Q: What does rev-vdW-DF2 give for TiSSe in P3m1 (on the lattice of HfSSe)?
A: The bulk modulus B is 15 GPa.

Task: estimate the r2SCAN result for an isolated sheet of TiPt₂S₂Se₄ (-2% uniaxial strain along a shortest lattice vector).
Answer: harmonic average of the effective mass of holes over crystal directions 0.292 m_0, E_strained − E_unstrained 3.837 meV/atom and 2D uniaxial stress σ (positive in tension) -1.628 N/m

Task: estimate the HSEsol result for rutile SnO2 in P42/mnm.
Answer: calculated bandgap 2.23 eV
In experiments on it, the band gap is 3.6 eV (bulk).

Task: estimate the HSE06@PBE result for a sheet of BiSbSTe2 (+1.5% biaxial strain in its plane).
Answer: calculated bandgap 1.15 eV

Task: estimate the MACE-MPA-0 (machine-learned potential) result for Pt4GeSi3 in Pm (+1% uniaxial strain along [010]).
Answer: E_strained − E_unstrained 0.591 meV/atom and axial stress under uniaxial loading (tensile positive) 1.209 GPa

Task: estimate the AM05 result for TiPdZn₂ intermetallic in Fm3̄m (+2.4% uniaxial strain along [110]).
Answer: average DOS within approximately ±0.2 eV of the Fermi level 0.493 states/eV per atom, Fermi velocity averaged over the Fermi surface 3.137 10⁵ m/s, E_strained − E_unstrained 3.672 meV/atom and axial stress under uniaxial loading (tensile positive) 3.424 GPa

Q: What does PBEsol give for SrHfSb₂Te₂ in P4mm (-0.75% biaxial strain in the (100) plane)?
A: The cell length c is 9.208 Å, the density ρ is 7.716 g/cc, the average nearest-neighbor distance ⟨d_NN⟩ is 3.039 Å, the minimum first-shell distance around Sr is 3.246 Å, the longest Sr–neighbour distance in the first coordination sphere is 3.492 Å and the strain along the (100) plane normal is 0.892 %.

Q: What does PBE0@PBE give for cadmium zinc sulfide (CdZnS₂) in Cm (on the lattice of CdZnSe2)?
A: The calculated bandgap is 2.73 eV.

Q: What does PBEsol give for gallium aluminum arsenide (Ga₃AlAs₄) in Pm (-1% biaxial strain in the (001) plane)?
A: The electron band mass is 0.05 m_0.

Task: estimate the PBE result for Fe₂CoMn intermetallic in R3m (-0.5% biaxial strain in the (0001) plane) (remark: doubtful).
Answer: magnetization M 0.91 μ_B/atom

Task: estimate the PET-OMAD-S (machine-learned potential) result for calcium cadmium oxide (Ca₅CdO₆) in Cm (-1.5% uniaxial strain along [100]).
Answer: E_strained − E_unstrained 1.330 meV/atom and axial stress under uniaxial loading (tensile positive) -1.756 GPa

Q: What does PET-OMat-S (machine-learned potential) give for HfMoTi2O8 in Pmmm?
A: The lowest zone-centre optic mode frequency (negative when imaginary) is -510.2 cm-1.

Task: estimate the LDA result for PbCdSSe in Pmm2.
Answer: lowest zone-centre optic mode frequency (negative when imaginary) 26.15 cm-1

Task: estimate the PBEsol result for tantalum carbide (TaC) in P6̄2m.
Answer: average DOS within approximately ±0.2 eV of the Fermi level 0.597 states/eV per atom

Task: estimate the PBEsol result for SiCO4 in P2.
Answer: calculated minimum direct energy gap 6.482 eV

Task: estimate the PBEsol result for magnesium tantalum selenide (Mg₄Ta₂Se₉) in P3̄c1 (remark: without LO-TO splitting).
Answer: top zone-centre optical mode 276 cm-1

Q: What does optB88-vdW give for TiMoAl2 in Amm2 (remark: doubtful: it includes the strain energy of another functional's geometry)?
A: The ΔE_f is -0.25 eV/atom.

Task: estimate the rev-vdW-DF2 result for Hf₃SSe₅ in R3 (+1% biaxial strain in the (0001) plane, other dimensions held).
Answer: electron band mass 0.49 m_0

Q: What does AM05 give for Y₂OTe₂ in P6̄m2 (+2% uniaxial strain along [0001], other dimensions held)?
A: The E_strained − E_unstrained is 5.315 meV/atom and the axial stress under uniaxial loading (tensile positive) is 3.165 GPa.

Task: estimate the MACE-MPA-0+D3(BJ) (machine-learned potential) result for Al₂NP in R3m.
Answer: atomic volume 14.7 Å^3/atom

Q: What does HSE06@PBE give for aluminum indium nitride (AlInN₂) in Pmma?
A: The calculated bandgap is 1.68 eV.
Measurements on Al0.5In0.5N (alloy, wurtzite, P63mc) find an optical gap of 2.56 eV (film, sputtered on sapphire, degenerate n-type 10^20-10^21 cm-3, Burstein-Moss shifted).

Task: estimate the PBE result for Zr2N2O in Cc (on the lattice of Ti2N2O).
Answer: average nearest-neighbor distance ⟨d_NN⟩ 1.957 Å and average first-shell bond length around the Zr site 2.055 Å

Q: What does r2SCAN give for Ir₃NiGeSi₃ in Pm?
A: The mean distance d_avg of the 10 nearest atoms from the Ir site is 2.636 Å.

Task: estimate the PBEsol result for indium gallium aluminum antimonide (In₂GaAl₂Sb₅) in Cm (-4.5% biaxial strain in the (001) plane, other dimensions held).
Answer: electron band mass 0.15 m_0